DFT results

1. InGaZnO<sub>4</sub> in the amorphous state, In atom (neighbours O at 2.07, 2.10, 2.30, 2.34 and 2.61 Å; nearest metal Ga at 3.04 Å; 2.12 Å from the defect) with the most spin in its sphere at an O vacancy holding two H (charge +1; as H2; the missing O was bonded to 2 In and 1 Ga; nearest metals In at 2.1 Å, Ga at 2.3 Å, In at 3.0 Å, Ga at 3.7 Å and Ga at 3.8 Å): LAK on r²SCAN geometries (remark: not checked against measurements; a learned potential made the glass; it may ionize in a larger cell; the isotropic part lacks core polarization; this form is never the stable one in HSE06) ¹¹⁵In isotropic hyperfine coupling constant 6405 MHz, smallest-magnitude eigenvalue of the In-115 hyperfine matrix 6316 MHz, ¹¹⁵In hyperfine interaction along the principal axis of second-strongest coupling 6320 MHz, largest-magnitude eigenvalue of the In-115 hyperfine matrix 6578 MHz